Simulation summary

Compound	Symmetry	Case	Method	Remark	Result
pristine Ru(0001)	-	diethyl sulfide adsorbed, 10 Pa gas pressure, 1.01 nm² cell	transition-state theory on optB88-vdW//r²SCAN+rVV10	not checked against measurements	log10 of the equilibrium fractional coverage by the intact molecule at 250 °C, ignoring reactions 0.0
the gas-phase reaction SbHCl2 → SbCl2 + H	-	-	ωB97M-V//PBE0-D3(BJ) in PySCF	-	bond strength as the dissociation enthalpy at T = 298 K 254.8 kJ/mol
β-Si3N4(0001) with 6.0 OH and 6.0 NH per nm², carrying the product of O-H* + Ru(tmm)(CO)3 → O-Ru(CO)3(tmm·H)*	-	reaction Ru(CO)3(tmm·H)* + H2 → Ru(CO)2(tmm·H)(H2)* + CO, 10 Pa gas pressure, 1.50 nm² cell	transition-state theory on ωB97M-V//r²SCAN+rVV10	not checked against measurements; a lower path may exist; the ligand could probably leave far faster unaided; the slab has a lower form	common logarithm of the net per-site reaction rate in s⁻¹ at 150 °C, competition from other reactions ignored -5.2; common logarithm of the net per-site reaction rate in s⁻¹ at 250 °C, competition from other reactions ignored -3.1; common logarithm of the net per-site reaction rate in s⁻¹ at 350 °C, competition from other reactions ignored -1.7; common logarithm of the net per-site reaction rate in s⁻¹ at 450 °C, competition from other reactions ignored -0.6
single P-for-Al substitution in the terminating Al plane of NiAl(100)	-	-	BEEF-vdW on rescaled rev-vdW-DF2 geometries	the same calculation in rev-vdW-DF2 missed its lab check on pure metals; the clean slab may be magnetic; metastable, as the impurity lies lower away from the site	substitutional impurity formation energy (μ_P set by gaseous PH₃ minus 3/2 H₂, μ_Al by bulk solid Al) -0.22 eV
Al(CH3CH(CH2)CH3)2(CH3) adsorbed on Al-terminated γ-TiAl(110)	-	-	rev-vdW-DF2	this method missed its lab check	adsorption energy, with more negative values meaning stronger binding -1.21 eV; formation energy relative to Al(s), CH₄(g) and H₂(g) 4.67 eV
amorphous InGaZnO₄ cooled from the melt at 270 K/ps	-	O atom (bonded to 2 In and 2 Zn; 3.48 Å from the defect) at interstitial H (charge -1; as a hydroxyl; nearest metals Ga at 2.5 Å, Zn at 2.6 Å, Zn at 2.7 Å, In at 2.7 Å and Zn at 2.8 Å)	DFT-r2SCAN	not checked against measurements; a learned potential made the glass; it may ionize in a larger cell; metals trap two of the electrons, and in HSE06 such forms are almost never as stable as charge +1; includes a lasting rearrangement of the glass; without the cell's charged background, about 0.2 eV higher per unit of positive charge; with the core hole its sign may differ	ΔE_B(O 1s, initial state) with respect to the pristine-film O average -0.03 eV; change in the atom's initial-state O 1s binding energy on introducing the defect 0.24 eV
Mo	Im3̄m	pair of hydrogen and nitrogen interstitials, 2.09 Å pair in a 108-site cell, first shells of 4 Mo for H and 4 Mo for N, 1 host atom common to both	DFT-r2SCAN	-	V_rel(pair) − ΣV_rel(isolated defects) 0.1 Å³; max. displacement of a matrix atom 0.36 angstrom; Bader charge on H -0.49 e; nearest H–Mo separation 1.74 angstrom; Bader charge on N -1.47 e; nearest N–Mo separation 1.93 angstrom
oxidation by aqueous H₂O₂ of the Si–Si bond in silicon modeled as a SiH₂(SiH₃)–SiH₃ cluster	-	3 extra explicit H2O, [etchant] = 1 M, multistep oxidation pathway	B3LYP-D4/C-PCM	this method missed its lab check	Gibbs free energy rise ΔG (25 °C, between the two barrier-defining points of ωB97M-V) 131.9 kJ/mol
gaseous HfCl4(thf)	-	name: tetrachloro(tetrahydrofuran)hafnium	ωB97X-D3(BJ)	-	ZPE 3.408 eV
reaction star-C4* → CCC* + C* on Al/Co-terminated CoAl(110)	-	star-C4: three bare carbon atoms around a fourth	harmonic transition-state theory on optB88-vdW//rev-vdW-DF2	the same calculation in rev-vdW-DF2 missed its lab check on barriers; the program warned about an electronic state	log10 k_fwd (s⁻¹) at 200 °C 7.3; log10 k_fwd (s⁻¹) at 300 °C 8.3; log10 k_fwd (s⁻¹) at 400 °C 9.1; base-10 logarithm of the per-site reverse rate constant in s⁻¹ at 300 °C and unit coverages -3.1
electron-impact cracking of AlH₂(AsH₃) gas to AlH₂⁺ + AsH₃ + 2e⁻	-	-	PBE0-D3(BJ)//ωB97X-D3(BJ)	not checked against measurements	thermodynamic threshold energy at 0 K 7.75 eV
(Al, H) co-doped rutile TiO₂ (1 Ti-site Al and 1 interstitial H in 8 f.u.)	-	most stable arrangement found, (001)-oriented film, 0% in-plane biaxial strain, P1 symmetry, axes of the ideal rutile cell, a ≤ b	DFT-PBEsol	the same calculation in PBEsol on the r2SCAN+rVV10 structure missed its lab check	ion-clamped dielectric constant in the a direction 6.37; high-frequency dielectric constant along b 6.45; optical permittivity ε_∞ along c 7.46